DFT results

We ran PET-OMAD-S (machine-learned potential) on Cu2GaZr (Fm-3m, no. 225) and found that its lowest Γ-point phonon frequency excluding acoustic modes (imaginary reported as negative) is 134.5 1/cm.
When IrPt5 (C2/m) is calculated with PBEsol, the lowest Γ-point phonon frequency excluding acoustic modes (imaginary reported as negative) is 77.37 1/cm.
When Hg4SSeTe2 (I-42m, no. 121) ([110] axis strained uniaxially by +2.4%) is calculated with PBEsol, the lowest Γ-point phonon frequency excluding acoustic modes (imaginary reported as negative) is 17.45 1/cm.
We ran PBEsol on CMoNTi (R3m, no. 160) (under 7.5 GPa pressure) and found that its lowest Γ-point phonon frequency excluding acoustic modes (imaginary reported as negative) is 178.0 1/cm.
When InLi3 (Fm-3m, no. 225) (under 3 GPa pressure) is calculated with PET-OMAD-S (machine-learned potential), the lowest Γ-point phonon frequency excluding acoustic modes (imaginary reported as negative) is 232.2 1/cm.
We ran r2SCAN on AlCuIrPd (F-43m, no. 216) ([110] axis strained uniaxially by -0.5%) and found that its lowest Γ-point phonon frequency excluding acoustic modes (imaginary reported as negative) is 156.1 1/cm.
We ran HSE06 on AgFeSe2 (I-42d, no. 122) (in the unit cell of AgFeS2) and found that its lowest Γ-point phonon frequency excluding acoustic modes (imaginary reported as negative) is -37.59 1/cm.
When AlB2-type NbB2 (P6/mmm) (-0.8% biaxial strain in the (10-10) plane) is calculated with PET-OMAD-S (machine-learned potential), the lowest Γ-point phonon frequency excluding acoustic modes (imaginary reported as negative) is 404.4 1/cm.
We ran HSE06 on Cu2SrZn2Zr (P-3m1, no. 164) and found that its lowest Γ-point phonon frequency excluding acoustic modes (imaginary reported as negative) is 69.69 1/cm.
We ran MACE-MPA-0+D3(BJ) (machine-learned potential) on Cl6HgPt (C2/m, no. 12) ([001] axis strained uniaxially by -3%) and found that its lowest Γ-point phonon frequency excluding acoustic modes (imaginary reported as negative) is 29.29 1/cm.
We ran PBEsol on Al2In3N8Sc3 (P2/m, no. 10) and found that its lowest Γ-point phonon frequency excluding acoustic modes (imaginary reported as negative) is 119.7 1/cm, its relative permittivity ε_r (electronic contribution, averaged over directions) is 8.485 and its orientationally averaged refractive index in the long-wavelength limit is 2.913.
We ran BLYP on Ba2Se6TiZr (Fm-3m, no. 225) and found that its lowest Γ-point phonon frequency excluding acoustic modes (imaginary reported as negative) is -66.35 1/cm.
When CuHg2GaSe4 (I-4) is calculated with PET-OMat-S (machine-learned potential), the lowest Γ-point phonon frequency excluding acoustic modes (imaginary reported as negative) is 30.39 1/cm, the κ_l,avg (300 K) is 1.194 W/(m K), the in-plane (⊥ c) lattice thermal conductivity at 300 K is 1.229 W/(m K), the lattice thermal conductivity parallel to c (300 K) is 1.124 W/(m K) and the isotopically pure lattice thermal conductivity κ_pure at 300 K, averaged over x, y and z is 1.197 W/(m K).
When As3In4P (Pmm2, no. 25) is calculated with PBEsol, the lowest Γ-point phonon frequency excluding acoustic modes (imaginary reported as negative) is 47.86 1/cm, the κ_l,avg (300 K) is 23.60 W/(m K) and the isotopically pure lattice thermal conductivity κ_pure at 300 K, averaged over x, y and z is 23.65 W/(m K).
When Be4ZrTi (Immm) (-1% biaxial strain in the (001) plane) is calculated with PBEsol, the lowest Γ-point phonon frequency excluding acoustic modes (imaginary reported as negative) is 90.80 1/cm.
We ran r2SCAN on LuNi2Si2 (I4/mmm, no. 139) ([100] axis strained uniaxially by +1%) and found that its lowest Γ-point phonon frequency excluding acoustic modes (imaginary reported as negative) is 135.7 1/cm.
We ran PBEsol on M-O4TaY (uniaxial strain ∥ [100]: +3%, transverse dimensions constant) and found that its lowest Γ-point phonon frequency excluding acoustic modes (imaginary reported as negative) is 102.3 1/cm.
When Li2MgSe4Sn (P2/m, no. 10) is calculated with r2SCAN, the lowest Γ-point phonon frequency excluding acoustic modes (imaginary reported as negative) is 63.59 1/cm.
When Ga5As4Sb (I-4) is calculated with r2SCAN, the lowest Γ-point phonon frequency excluding acoustic modes (imaginary reported as negative) is 85.46 1/cm, the κ_l,avg (300 K) is 25.43 W/(m K), the in-plane (⊥ c) lattice thermal conductivity at 300 K is 25.16 W/(m K), the lattice thermal conductivity parallel to c (300 K) is 25.96 W/(m K) and the isotopically pure lattice thermal conductivity κ_pure at 300 K, averaged over x, y and z is 25.93 W/(m K).
We ran r2SCAN on TiMo2TaSi4 (Pmm2) (+3% uniaxial strain along [010], other dimensions held) and found that its lowest Γ-point phonon frequency excluding acoustic modes (imaginary reported as negative) is 78.61 1/cm.
When chalcopyrite AlCuS2 is calculated with PET-OMAD-S (machine-learned potential), the lowest Γ-point phonon frequency excluding acoustic modes (imaginary reported as negative) is 78.04 1/cm.
When MgIn2GeN4 (I-42m) (-1% biaxial strain in the (100) plane) is calculated with PET-OMAD-S (machine-learned potential), the lowest Γ-point phonon frequency excluding acoustic modes (imaginary reported as negative) is 133.2 1/cm.
When hexagonal PdTe ([0001] axis strained uniaxially by -0.75%) is calculated with r2SCAN, the lowest Γ-point phonon frequency excluding acoustic modes (imaginary reported as negative) is 70.71 1/cm.
When HP1-S2Si (P21/c, no. 14) (uniaxial strain ∥ [010]: +2.4%, transverse dimensions constant) is calculated with r2SCAN+D3(BJ), the lowest Γ-point phonon frequency excluding acoustic modes (imaginary reported as negative) is 81.14 1/cm.
When Pb7Sn3 (C2/m) (on the lattice of In7Sn3) is calculated with SevenNet-0 (machine-learned potential) (remark: doubtful: it relaxed to a cell whose proportions differ from the given one's by over 8%), the lowest Γ-point phonon frequency excluding acoustic modes (imaginary reported as negative) is 16.11 1/cm.
We ran MACE-MPA-0 (machine-learned potential) on NiAs-type CrS (in the unit cell of NbS) and found that its lowest Γ-point phonon frequency excluding acoustic modes (imaginary reported as negative) is -80.41 1/cm.
When Al3Cu2Ti (P4/mmm, no. 123) is calculated with PET-OMat-S (machine-learned potential), the lowest Γ-point phonon frequency excluding acoustic modes (imaginary reported as negative) is 110.2 1/cm.
When Te2Zr (R-3m, no. 166) ([11-20] axis strained uniaxially by -1.2%) is calculated with HSE06+D3(BJ), the lowest Γ-point phonon frequency excluding acoustic modes (imaginary reported as negative) is 104.7 1/cm.
When CoAl3 (P4/mmm) is calculated with PET-OMat-S (machine-learned potential), the lowest Γ-point phonon frequency excluding acoustic modes (imaginary reported as negative) is 70.29 1/cm.
We ran SevenNet-0 (machine-learned potential) on LaMnSi (P4/nmm) and found that its lowest Γ-point phonon frequency excluding acoustic modes (imaginary reported as negative) is 58.50 1/cm.
We ran PBEsol on Ba2LaS3 (P-3m1, no. 164) and found that its lowest Γ-point phonon frequency excluding acoustic modes (imaginary reported as negative) is 76.04 1/cm.
When Ca2Ga2S5 (P-3m1) is calculated with HSE06+D3, the lowest Γ-point phonon frequency excluding acoustic modes (imaginary reported as negative) is 36.41 1/cm.